HSE06 run on beta-silicon nitride, point defect Ir_Si, charge -2, spin 1/2, about C1 symmetry, nucleus: Ir with 5 N at 2.01 to 2.43 Å, part of the defect and with the most spin (remark: transition-metal guests' couplings missed their lab check; the ground state is unsure; much of the isotropic part may be the PAW potential's error; the PAW potential made test molecules' isotropic parts too large; the orbital term is left out, and may be large; the isotropic part lacks core polarization; in a test radical the isotropic part was over 25% off the all-electron value) finished: principal ¹⁹³Ir hyperfine value (smallest in size) = -9.39 MHz, principal ¹⁹³Ir hyperfine value (middle in size) = -27.6 MHz, principal ¹⁹³Ir hyperfine value (largest in size) = 57.9 MHz
HSE06 run on monoclinic zirconia in P2_1/c, point defect Ir_Zr, charge 0, spin 1/2, about C1 symmetry, nucleus: Ir with 6 O at 1.94 to 2.12 Å, part of the defect and with the most spin (remark: transition-metal guests' couplings missed their lab check; much of the isotropic part may be the PAW potential's error; the PAW potential made test molecules' isotropic parts too large; the orbital term is left out, and may be large; the isotropic part lacks core polarization; in a test radical the isotropic part was over 25% off the all-electron value) finished: principal ¹⁹³Ir hyperfine value (smallest in size) = -22.0 MHz, principal ¹⁹³Ir hyperfine value (middle in size) = -49.2 MHz, principal ¹⁹³Ir hyperfine value (largest in size) = -102 MHz